Relaxed structures from a DFT study of these cases:
- solid Ti(C9H20N3)2Cl2 (C9H20N3 has SMILES CCN=C([N-]C(C)(C)C)N(C)C); molecular crystal, hypothetical packing copied from the Zr analogue, an ordered model of a disordered crystal
- gaseous Ti(C9H20N3)2Cl2 (C9H20N3 has SMILES CCN=C([N-]C(C)(C)C)N(C)C); hypothetical packing copied from the Zr analogue, an ordered model of a disordered crystal

They can include metastable forms, forms that only their symmetry keeps from distorting, and reference structures, such as a clean host or a free molecule. Many lattices were held, and may come from another functional.

The crystal (Ti(C9H20N3)2Cl2), relaxed in rev-vdW-DF2 with the lattice free:
{"group": "P2_1/c", "cell": {"a": 14.141, "b": 11.863, "c": 15.834, "beta": 117.59}, "sites": [["C", "4e", 0.0211, 0.6753, 0.5624], ["C", "4e", 0.0954, 0.0428, 0.2805], ["C", "4e", 0.1103, 0.5237, 0.0937], ["C", "4e", 0.1331, 0.722, 0.6232], ["C", "4e", 0.1456, 0.1165, 0.3698], ["C", "4e", 0.1905, 0.6273, 0.2456], ["C", "4e", 0.1937, 0.556, 0.4671], ["C", "4e", 0.2059, 0.0832, 0.8568], ["C", "4e", 0.2158, 0.1422, 0.1827], ["C", "4e", 0.2505, 0.5299, 0.4068], ["C", "4e", 0.264, 0.5254, 0.7863], ["C", "4e", 0.2935, 0.0195, 0.7113], ["C", "4e", 0.3707, 0.5185, 0.4728], ["C", "4e", 0.3873, 0.1375, 0.3285], ["C", "4e", 0.4218, 0.7268, 0.2951], ["C", "4e", 0.4257, 0.6462, 0.8153], ["C", "4e", 0.438, 0.5854, 0.7351], ["C", "4e", 0.4768, 0.1263, 0.587], ["Cl", "4e", 0.0565, 0.6956, 0.8652], ["Cl", "4e", 0.3245, 0.6766, 0.0112], ["H", "4e", 0.0028, 0.1219, 0.8939], ["H", "4e", 0.0195, 0.6244, 0.5036], ["H", "4e", 0.0253, 0.5002, 0.7779], ["H", "4e", 0.0381, 0.2434, 0.9692], ["H", "4e", 0.039, 0.5702, 0.0842], ["H", "4e", 0.0655, 0.0966, 0.2164], ["H", "4e", 0.0878, 0.181, 0.366], ["H", "4e", 0.0904, 0.0671, 0.5852], ["H", "4e", 0.107, 0.5614, 0.4213], ["H", "4e", 0.1218, 0.0773, 0.8025], ["H", "4e", 0.1326, 0.5499, 0.0383], ["H", "4e", 0.152, 0.0872, 0.1327], ["H", "4e", 0.1551, 0.7186, 0.0818], ["H", "4e", 0.1688, 0.0646, 0.4342], ["H", "4e", 0.1795, 0.2119, 0.2044], ["H", "4e", 0.1909, 0.652, 0.6427], ["H", "4e", 0.21, 0.012, 0.0195], ["H", "4e", 0.2101, 0.1434, 0.9114], ["H", "4e", 0.2175, 0.1599, 0.3764], ["H", "4e", 0.2213, 0.6363, 0.5052], ["H", "4e", 0.2521, 0.1194, 0.8237], ["H", "4e", 0.2573, 0.1791, 0.1447], ["H", "4e", 0.2781, 0.1111, 0.702], ["H", "4e", 0.3246, 0.5077, 0.1621], ["H", "4e", 0.3544, 0.0027, 0.7845], ["H", "4e", 0.3587, 0.707, 0.2229], ["H", "4e", 0.3645, 0.2131, 0.3561], ["H", "4e", 0.3647, 0.5932, 0.6669], ["H", "4e", 0.3861, 0.0486, 0.0259], ["H", "4e", 0.4036, 0.5983, 0.5107], ["H", "4e", 0.4039, 0.1576, 0.5882], ["H", "4e", 0.4079, 0.6791, 0.3479], ["H", "4e", 0.4136, 0.004, 0.9322], ["H", "4e", 0.4351, 0.1661, 0.2938], ["H", "4e", 0.4372, 0.0842, 0.3892], ["H", "4e", 0.4586, 0.0041, 0.2497], ["H", "4e", 0.4633, 0.037, 0.566], ["H", "4e", 0.4876, 0.1735, 0.5322], ["H", "4e", 0.4973, 0.1268, 0.7739], ["H", "4e", 0.4987, 0.6994, 0.3], ["N", "4e", 0.144, 0.7277, 0.2115], ["N", "4e", 0.1663, 0.5457, 0.7789], ["N", "4e", 0.1959, 0.5416, 0.1897], ["N", "4e", 0.232, 0.6272, 0.3416], ["N", "4e", 0.2925, 0.0767, 0.2627], ["N", "4e", 0.3255, 0.6175, 0.8186], ["Ti", "4e", 0.2104, 0.7003, 0.8467]]}

A free molecule (18 C, 2 Cl, 40 H, 6 N and 1 Ti atoms), relaxed in rev-vdW-DF2:
67
pbc="F F F"
H -0.554 -2.968 -3.092
H 1.102 -3.115 -3.745
H 0.416 -1.5 -3.383
H 1.824 -4.515 -1.775
H 0.165 -4.496 -1.112
H 1.535 -3.884 -0.13
H -2.422 -0.045 3.572
H -3.873 0.985 3.463
H -2.471 1.535 4.427
H -2.08 3.425 1.269
H -2.648 3.569 2.95
H -3.769 2.984 1.689
H 0.827 -3.601 2.082
H 0.367 -2.112 2.939
H -0.846 -3.4 2.673
H 1.263 2.867 3.141
H 0.877 2.656 4.872
H -0.419 3.036 3.711
H 3.499 1.698 -1.208
H 4.661 0.976 -2.353
H 4.344 0.192 -0.777
H 1.417 0.171 -3.987
H 1.741 1.664 -3.06
H 2.986 0.994 -4.152
H 3.761 -2.002 -1.93
H 4.335 -1.094 -3.346
H 2.802 -1.968 -3.439
H -3.358 -0.449 0.249
H -4.124 0.429 -1.1
H -3.915 1.231 0.47
H -0.636 0.355 -2.236
H -2.345 0.066 -2.68
H -1.551 -0.975 -1.465
H -2.626 3.152 -0.675
H -2.827 2.382 -2.26
H -1.189 2.784 -1.662
H -0.74 -2.953 0.186
H -1.237 -1.527 1.103
H 1.262 0.45 3.821
H -0.421 0.575 4.34
Cl 2.947 0.603 1.753
Cl 1.334 2.812 -0.308
N 0.974 -2.606 -1.692
N -2.255 1.612 2.301
N 0.706 -1.414 0.37
N -0.055 0.622 2.252
N 1.702 -0.317 -1.259
N -1.035 0.967 0.306
C 0.466 -2.54 -3.048
C 1.121 -3.941 -1.143
C -2.769 0.995 3.507
C -2.717 2.959 2.03
C 0.014 -2.873 2.229
C 0.517 2.472 3.847
C 3.885 0.751 -1.605
C 2.189 0.732 -3.438
C 3.437 -1.373 -2.774
C -3.447 0.536 -0.238
C -1.621 0.055 -1.85
C -2.185 2.423 -1.366
C -0.384 -2.204 0.915
C 0.316 0.972 3.62
C 2.771 -0.08 -2.269
C -2.074 1.019 -0.74
C 1.136 -1.486 -0.898
C -1.163 1.077 1.632
Ti 1.055 0.65 0.475

A free molecule (18 C, 2 Cl, 40 H, 6 N and 1 Ti atoms), relaxed in rev-vdW-DF2:
67
pbc="F F F"
H 3.64 2.643 0.336
H 2.087 3.51 0.563
H 3.14 3.91 -0.821
H 3.682 0.976 -1.695
H 3.228 2.329 -2.769
H 2.193 0.87 -2.677
H -2.587 -3.221 2.085
H -2.055 -2.874 3.761
H -1.525 -4.369 2.941
H 1.428 -2.127 2.605
H 0.908 -3.681 3.309
H 0.381 -2.142 4.057
H 1.472 2.999 2.612
H 0.172 1.953 3.212
H 1.866 1.607 3.656
H -4.069 0.292 2.376
H -3.885 0 4.128
H -3.856 -1.369 2.983
H -2.139 3.31 -2.014
H -2.637 1.74 -2.689
H -2.202 3.077 -3.786
H 0.75 0.833 -4.112
H -0.939 0.298 -3.903
H -0.562 1.679 -4.967
H 0.29 4.07 -2.152
H -0.051 3.973 -3.894
H 1.414 3.219 -3.252
H -0.185 -1.47 -2.497
H 1.124 -2.676 -2.668
H 1.454 -1.099 -1.896
H -0.906 -4.111 0.122
H -0.263 -4.394 -1.516
H -1.601 -3.235 -1.278
H 2.338 -2.237 0.225
H 2.145 -3.713 -0.757
H 1.44 -3.646 0.873
H 2.38 1.048 1.247
H 1.129 0.011 1.925
H -1.796 0.912 3.173
H -1.507 -0.735 3.76
Cl -2.806 2.043 0.522
Cl -2.723 -0.694 -1.615
N 2.061 2.13 -1.01
N -0.57 -2.661 2.211
N 0.405 1.404 0.566
N -1.555 -0.49 1.666
N -0.206 1.438 -1.561
N -0.214 -1.396 0.17
C 2.77 3.087 -0.183
C 2.825 1.551 -2.097
C -1.746 -3.299 2.786
C 0.592 -2.646 3.09
C 1.208 1.956 2.845
C -3.554 -0.322 3.127
C -1.96 2.593 -2.827
C -0.291 1.178 -4.024
C 0.358 3.418 -3.036
C 0.704 -1.896 -2.014
C -0.673 -3.629 -0.838
C 1.644 -3.056 -0.029
C 1.34 1.05 1.62
C -2.041 -0.148 2.992
C -0.486 2.144 -2.844
C 0.351 -2.496 -0.647
C 0.792 1.688 -0.683
C -0.768 -1.537 1.374
Ti -1.35 0.428 -0.167
